DFT results

We ran r2SCAN on V₇Ga₃ in C2/m, no. 12 and found that its average Bader volume per V atom is 12.6 Å³ and its average Bader volume per Ga atom is 17.3 Å³.
When BaNiF₅ in Immm, no. 71 is calculated with r2SCAN+U, the electric field gradient Vzz at Ba is -5.50 ×10²¹ V/m², the ηQ(Ba) is 0.82, the unsigned quadrupole coupling constant (QCC) of Ba is 31.4 MHz, the highest Ba NQR frequency is 17.4 MHz, the electric field gradient Vzz at Ni is -4.50 ×10²¹ V/m² and the ηQ(Ni) is 0.01.